First-principles data

hydroxylated m-ZrO2(001) at a bridging OH coverage of 7.5 nm⁻², C atom (in C7H11HfN; bonded to 3 H and N; one of 2 alike) of the adsorbed product of the step O-H* + O-Hf(C5H5)(NMe2)2* → (O)2Hf(C5H5)(NMe2)* + HNMe2 (earlier: HfCp(NMe2)3 binds at O-H and loses NMe2 as HNMe2), adsorbed at an areal density of 0.93/nm² | r2SCAN on r2SCAN+rVV10 geometries (remark: the product may have lower forms) | Bader charge of C (ground state) 0.32 e | Bader charge of C (with the core hole, counting its charge) -0.80 e | adsorbate's gain of Bader electrons with the core hole (which overstates the charge transfer) 0.17 | range of the initial-state C 1s shifts over the like atoms (highest less lowest) 0.20 eV